Q: What does rev-vdW-DF2//r²SCAN+rVV10 give for the reaction RuCp2 → Ru(C5H5)* + C5H5* (dissociative adsorption) on TiN(100) surface, no adsorbates or surface termination groups (1.16 nm² surface cell) (remark: r2SCAN+rVV10 missed its lab check on barriers; a barrierless path may exist; a higher saddle may lie on the way; the saddle covers only a later part of the step; the saddle covers only part of the step)?
A: The reverse barrier is 0.28 eV.

Task: estimate the r²SCAN+rVV10 result for the etch step *PH2 + *PH → *P + PH3(g) (PH3 forming from PH2 and a neighbouring PH; once the site has reacted with 3 HCl) on uncovered GaP (110) crystal face (1.25 nm² surface cell) (remark: not checked against measurements; the initial surface may have a lower form; the product's form varies between like surfaces).
Answer: reverse barrier (from the adsorbed products) 0.61 eV

Q: What does HSE06 give for a regular Si-O bond near the interface of SiO2 on relaxed Si0.25Ge0.75(001) (0.4 Å into the Si0.25Ge0.75 from interface 1, total charge 0, reaction: Si-O + H2 → Si-H + H-O) (remark: one path at one site in one model; the products have a lower arrangement; not checked against measurements)?
A: The reverse barrier is 0.89 eV and the reaction energy (final less initial state) is 1.26 eV.

Q: What does RPBE//r²SCAN+rVV10 give for the reaction AlMe2* → AlMe* + Me* (further dissociation; following AlMe3 → AlMe2* + Me*; the grafted Al is bonded to three O of the surface) on uncovered (0001) face of alpha-phase Al2O3 (1.37 nm² surface cell) (remark: not checked against measurements; other bonds change too)?
A: The reverse barrier is 0.55 eV.